Simulation summary

PBEsol run on InGaAl6As8 (Imm2) finished: ΔE_mix vs. Amm2 GaAl3As4 and Amm2 InAl3As4 = 1.513 meV atom⁻¹